First-principles data

cubic V6RhGa in Pm-3, no. 200; r2SCAN; G-modulus: 95 GPa; Young modulus: 247 GPa
rhombohedral ScHf2VMo2C6 in R-3m, no. 166; r2SCAN; G-modulus: 173 GPa; Young modulus: 428 GPa
cubic PbS2 (lead disulfide) in Pa-3, no. 205; r2SCAN+rVV10; G-modulus: 9 GPa; Young modulus: 24 GPa
orthorhombic ordered CdAs0.5P0.5 in P212121, no. 19; r2SCAN; G-modulus: 29 GPa; Young modulus: 76 GPa
rhombohedral Hf3Be4C5 in R-3m, no. 166; r2SCAN; G-modulus: 203 GPa; Young modulus: 470 GPa
triclinic SrHg3B4O10 in P1, no. 1; r2SCAN; G-modulus: 17 GPa; Young modulus: 46 GPa
tetragonal ordered Cd0.5Zn0.5Se in I-42d, no. 122; r2SCAN+rVV10; G-modulus: 21 GPa; Young modulus: 56 GPa
rhombohedral ordered Rb0.75Li0.25Br in R-3c, no. 167; r2SCAN+rVV10; G-modulus: 8 GPa; Young modulus: 21 GPa
GeSiP2H2 in Cm; r2SCAN; G-modulus: 14 GPa; Young modulus: 34 GPa
tetragonal LiSmBi2 in P4/nmm, no. 129; r2SCAN; G-modulus: 27 GPa; Young modulus: 67 GPa
PbSn3Te4 in Pm-3m; r2SCAN+rVV10; G-modulus: 29 GPa; Young modulus: 72 GPa
trigonal GeSi2As in P-3m1, no. 164; r2SCAN+D4; G-modulus: 34 GPa; Young modulus: 82 GPa
trigonal Nb4C3O2 in P-3m1, no. 164; r2SCAN; G-modulus: 63 GPa; Young modulus: 157 GPa
orthorhombic CaDyLuTa2WN6 in C2221, no. 20; r2SCAN; G-modulus: 183 GPa; Young modulus: 445 GPa
tetragonal Na4Ca4Mn8Sn3Sb5 in P4mm, no. 99; r2SCAN; G-modulus: 26 GPa; Young modulus: 66 GPa
monoclinic MnHg2In4Sn2 in P2/m, no. 10; r2SCAN; G-modulus: 16 GPa; Young modulus: 44 GPa